DFT results

When a single Mo adatom on Cu(111) with Ag in a quarter of its top layer is calculated with RPBE (remark: the same calculation in r2SCAN+rVV10 missed its lab check on metal adatoms; the added element's arrangement is assumed), the adsorption energy from the free atom (negative if bound) is -2.212 eV.